Calculated properties

formula  space group  theory  formation energy [eV per atom]
HgPd2F6  Pmn21, No. 31  r2SCAN  -1.43